DFT results

- monoclinic Ni$_2$AgAuSe$_8$ in C2/m: LDA density of states within about 0.4 eV of the Fermi level 0.475 states/eV per atom